Simulation summary

Within r²SCAN on HSE06 geometries, a phosphorus–vacancy defect pair (P_Si–V_O) in tetragonal HfSiO₄ (I4₁/amd) (charge 0, spin 1/2, about Cs symmetry, nucleus: Si with 4 O at 1.63 Å, 7.21 Å from the atom with the most spin) (remark: this charge is never the stable one; the isotropic part lacks core polarization) is found to have a ²⁹Si isotropic hf coupling (A_xx + A_yy + A_zz)/3 of -11.5 MHz and a b(²⁹Si) (A∥ = a + 2b) of -0.63 MHz.